{"formula": "cubic ReMgSrBaO6", "sg": "F-43m", "case": "+0.75% strain applied along the [001] axis", "xc": "PBE", "density of states within about 0.2 eV of the Fermi level [states/eV per atom]": 0.392, "spin polarisation near the Fermi level [%]": 78.38, "largest spin moment on one atom [μB]": 0.727, "energy relative to the unstrained cell [meV/atom]": 0.295, "uniaxial stress, positive in tension [GPa]": 1.133}